Q: What does r²SCAN give for CoNi2Rh (I-4m2)?
A: The average volume per atom is 12 Å3/atom.